DFT results

* MgLi2SiTe3Se (Pna2_1, No. 33): r2SCAN meta-GGA magnetization M 0.00 μB per atom